amorphous indium gallium zinc oxide with an atomic ratio of In:Ga:Zn = 1:3:6, O atom (bonded to 1 Ga and 3 Zn; 3.20 Å from the defect) at an O vacancy holding one H (charge -1; as H on metal; the missing O was bonded to 1 Ga and 3 Zn; nearest metals Zn at 1.7 Å, Ga at 1.8 Å, Zn at 2.1 Å, Zn at 2.1 Å and Ga at 3.4 Å) by HSE06 on r2SCAN geometries (remark: such values missed their lab check; a learned potential made the glass; it may ionize in a larger cell; metals trap two of the electrons, and in HSE06 such forms are almost never as stable as charge +1) => oxygen-17 quadrupolar coupling C_Q 2.94 MHz
reaction Ir(C2H4)2Cp(g) + 2 H2(g) → Ir(s) + 5/6 CpH(g) + 11/6 C2H4(g) + 7/6 CH4(g) by CCSD(T) with measured sublimation enthalpies => ΔH_rxn(298 K) -0.96 eV
ordered Hf0.5Zr0.5O2 in #7, Y(Hf)-F(O) pair, polar orthorhombic phase, Hf and Zr in alternate (001) planes, charge 0, on the O site with 2 Hf at 2.04 to 2.13 Å and 1 Zr at 2.17 Å, atom: Hf with 6 O at 2.03 to 2.22 Å and 1 F at 2.22 Å, 2.2 Å from the defect by r2SCAN ΔSCF (remark: such values missed their lab check, which had only other elements; the frozen core may make Hf's shifts 10 to 20% too large) => Hf 4f BE shift vs. pristine crystal 0.20 eV, Hf 4f initial-state CLS vs. defect-free bulk 0.18 eV, final-state contribution to the Hf 4f core-level shift relative to the perfect crystal 0.02 eV
α-cristobalite SiO2(101) with a surface NH2 density of 4.9 nm⁻², reacted O3 (split into H2NO (with NH2 from the slab, with no bond to the surface) and O2 (on Si)), surface concentration Γ = 0.61 nm⁻² by r2SCAN on r2SCAN+rVV10 geometries (remark: one of several forms of this termination; the surface is metastable, as it has a lower form; other products may be lower) => ΔVL on adsorption with respect to the adsorbate-free substrate 0.73 eV
SiH2I2* ⟶ SiHI2* + H* on a 6.3 nm⁻² Cl-precovered, Si-terminated PtSi(011) surface (b < a < c), slab cell with a surface area of 1.58 nm² by RPBE//rev-vdW-DF2 (remark: the surface itself rearranges) => reverse reaction barrier with respect to separately adsorbed products 1.03 eV, apparent activation barrier, referenced to the gas-phase reactant 2.84 eV
β-Ga2O3 in C2/m, Se on O's site, charge +3, spin 1/2, on the O site with 3 Ga at a mean 1.91 Å, about C1 symmetry, nucleus: O with 3 Ga at 1.85 to 1.97 Å, 2.95 Å from the atom with the most spin by r2SCAN on HSE06 geometries (remark: this charge is never the stable one) => electric quadrupole interaction constant eQV_zz/h of O-17 5.70 MHz, atomic spin population (Voronoi partitioning) 0.062 electrons
SiH2I2 adsorbed on I-precovered (6.5 nm⁻²) Si-terminated TaSi2(10-12), slab cell with a surface area of 1.53 nm² by rev-vdW-DF2 (remark: this method missed its lab check on clean surfaces; the surface itself rearranges; an adsorbed state may be short-lived; it may split as it lands; the search may have missed a lower arrangement of the layer; it binds differently on the clean surface) => ΔΔE_ads vs. clean surface (positive = weaker binding) 0.67 eV
4H-silicon carbide, Sc(Si)-Cl(C) pair, 4H, q = -2, C site (4 × Si at 1.88–1.90 Å) + Si site (4 × C at 1.88–1.89 Å) by r2SCAN (remark: such values missed their lab check) => C 1s EB(defective) − EB(pristine) in the initial-state picture for an atom 2.6 Å from the defect centre -1.24 eV, initial-state C 1s ΔBE referenced to the defect-free host (1 atom, distance to defect center 2.7 Å, algebraic minimum over 2 nonequivalent sites at that distance) -1.49 eV, initial-state ΔEB(C 1s) w.r.t. perfect crystal (one atom at r = 2.7 Å from defect center, higher-valued of 2 site types at this r) -1.41 eV, C 1s EB(defective) − EB(pristine) in the initial-state picture for an atom 2.9 Å from the defect centre -0.39 eV, initial-state C 1s ΔBE referenced to the defect-free host (1 atom, distance to defect center 3.6 Å, algebraic minimum over 2 nonequivalent sites at that distance) -0.62 eV, initial-state ΔEB(C 1s) w.r.t. perfect crystal (one atom at r = 3.6 Å from defect center, higher-valued of 2 site types at this r) -0.56 eV
non-crystalline In-Ga oxide of metal composition In:Ga = 3:1, O atom (bonded to 3 In and 1 Ga at 1.98 to 2.18 Å), undefected host, quenched structure no. 8 by r2SCAN with semicore states (remark: such values missed their lab check; a learned potential made the glass) => oxygen-17 quadrupolar coupling C_Q -1.13 MHz
t-phase ZrO2 (space group P42/nmc), +3% biaxial strain relative to the polar phase's (101) plane, lowest-energy orientation for this phase by r2SCAN+rVV10 (remark: not checked against measurements; the tetragonal cell is distorted, and is tetragonal only on average) => theoretical bandgap 4.6 eV
reaction NiCp(NO)* → Ni(Cp)* + NO* on Ni/Si-terminated NiSi(111) precovered with 5.2 Cl per nm², slab cell with a surface area of 1.16 nm² by RPBE//rev-vdW-DF2 (remark: the layer rearranges into a higher form than its reference, and a lower one may exist; the search may have missed a lower arrangement of the layer; the reactant is unbound in this method, so this means little) => activation energy from the adsorbed reactant 0.57 eV
non-crystalline In-Ga oxide of metal composition In:Ga = 1:5, O atom (neighbours Ga at 1.84 Å (which has 4 O), Ga at 1.87 Å (5 O), In at 2.39 Å (6 O)), defect-free quenched configuration #2, spectral broadening 1 eV, measured ZnO peak used as the energy calibration standard by r2SCAN with half a core hole (remark: such values missed their lab check; a learned potential made the glass) => onset energy of the oxygen K-edge NEXAFS spectrum at the 0.25 Mb level 532.31 eV, centre of gravity of the oxygen K-edge X-ray absorption spectrum over 528–548 eV 538.75 eV, O K-edge XANES peak energy (peak 1 of 2) 534.4 eV, O K-edge photoabsorption peak location (no. 2 of 2) 537.8 eV
W (tungsten) in #229, random substitution of tungsten by hafnium, defect-to-lattice-site ratio 12.0:100, frozen ions, orientationally averaged by r2SCAN + Kubo-Greenwood on PBEsol geometries (remark: spin-orbit coupling, which is left out, would probably raise it) => residual resistivity ρ0 18.3 uOhm cm, concentration-normalised residual resistivity of the defects 1.5 μΩ cm per % of sites
scission of surface-bound SiClOCH(CH3)2 into surface-bound CH3CH(CH3)O and SiCl on the Si/Ti termination of Ti5Si3(0001) by rev-vdW-DF2 (remark: the program warned about an electronic state; the barrier may be too low, as DFT didn't follow the whole path) => O-Si separation at the saddle point for the dissociating bond 2.68 angstrom, magnitude of the imaginary frequency at the transition state in the rigid-slab approximation 46 1/cm, transition-state net Bader charge of the adsorbate -1.10 e, zero-point energy correction to the forward activation energy -0.03 eV
Si0.5Ge0.5(100)-(2×1), with one H on each dimer atom, band of the antisymmetric deformation of CH3 bonded to N (the lower in wavenumber of 2 such; 2 modes per cell) at the reacting site after the step Si-H* + Hf(NEtMe)4 → Si-Hf(NEtMe)3* + HNEtMe, 1.2 nm² cell by r2SCAN+rVV10 (remark: one random arrangement of the alloy; the product may have lower forms) => intensity-weighted centroid of the harmonic frequencies 1432 1/cm, harmonic frequency ω of the deuterated analog (D for H) 1027 1/cm
non-crystalline Ga-Zn oxide of metal composition Ga:Zn = 1:2, Zn atom (with a share of the trapped electrons; neighbours O at 1.94, 2.11 and 2.26 Å; nearest metal Zn at 2.37 Å; 3.62 Å from the defect) at interstitial H (charge -1; as a hydroxyl; nearest metals Ga at 2.3 Å, Zn at 2.4 Å, Ga at 2.6 Å, Ga at 2.7 Å and Zn at 2.8 Å) by r2SCAN (remark: not checked against measurements; a learned potential made the glass; it may ionize in a larger cell; metals trap two of the electrons, and in HSE06 such forms are almost never as stable as charge +1; without the cell's charged background, about 0.2 eV higher per unit of positive charge; with the core hole its sign may differ) => initial-state zinc 1s core-electron binding energy minus its mean value in the film without defects 0.28 eV, Zn 1s binding energy shift in the initial-state approximation, relative to the same atom without the defect -0.43 eV
interstitial H near the interface of HfO2 on Si(001), 7.9 Å into the Si from interface 2, the lower (001) face of Si against HfO2, bonded to 2 Si at charge +1, bonded to 1 Si at charge -1 by TASK (remark: one site in one model; its depth differs with its charge; the same calculation in HSE06 missed its lab check) => effective Hubbard correlation energy U of the defect at charge 0 0.01 eV
initially bare GaN(10-10), after replacing 2 N by 3 O at 4.1 places per nm², reaction 2 N(surface) + 3/2 O2(g) → 3 O(surface) + N2(g), 0.99 nm² cell by rev-vdW-DF2//r2SCAN+rVV10 (remark: not checked against measurements) => mean reaction energy between zero coverage and this coverage -8.33 eV
pseudomorphic Al0.25Ga0.75N/GaN(0001), N atom (bonded to 4 Ga at 1.88 to 1.98 Å; 3.2 Å from the defect's centre; 1.6 Å into the GaN from the interface at the Ga face (0001) of GaN) at an N vacancy with added F (charge +2; 1.6 Å into the GaN from the interface at the Ga face (0001) of GaN) in a stack by r2SCAN ΔSCF on HSE06 geometries (remark: atoms' shifts narrowly missed their lab check; one small model of the interface; the alloy is an ordered stand-in) => defect-induced shift in the N 1s binding energy of the same atom 0.88 eV
gaseous Sc(OH)(OEt)2, name: diethoxo(hydroxo)scandium by ωB97M-V without VV10//ωB97X-D3(BJ) (remark: not checked against measurements) => electronic contribution to the mean static polarizability 14.7 Å3
reaction HfI4* + SiH3* → HfI3* + SiH3I* on HfSi(210) with Si termination (axis convention b < c < a) by harmonic transition-state theory on rev-vdW-DF2 (remark: this method missed its lab check on barriers) => log10 of the forward rate constant in s⁻¹ at 200 °C, per site at unit coverages 5.7, log10 of the forward rate constant in s⁻¹ at 300 °C, per site at unit coverages 6.9, log10 of the forward rate constant in s⁻¹ at 400 °C, per site at unit coverages 7.7, log10 of the site-normalized backward rate constant in s⁻¹ at unit coverages, 300 °C 8.7
amorphous In-Zn oxide (In:Zn = 2:1), O atom (bonded to 3 In and 1 Zn at 2.08 to 2.15 Å), defect-free, quenched sample 4 by r2SCAN with semicore states (remark: such values missed their lab check; a learned potential made the glass) => oxygen-17 quadrupolar coupling C_Q 2.60 MHz
InGaZnO4 (IGZO) in #10, O(i)-Hf(In) pair, ordered cation arrangement, at the In site with 6 O nearest neighbours, mean distance 2.19 Å, net magnetization 1 μB in charge state +2 and 0 μB in charge state +1 by HSE06 (remark: from an extrapolated curve; such barriers missed their lab check, and real ones can be far lower) => activation barrier for capture of an electron at charge +2, Marcus model 0.22 eV, hole capture barrier from Marcus theory (initial charge state +1) 0.13 eV
AlCl* + * → Al* + Cl* on Rh(100), with * a surface site by rev-vdW-DF2 (remark: this method missed its lab check) => activation energy from the adsorbed reactant 0.70 eV, apparent activation barrier, referenced to the gas-phase reactant -3.08 eV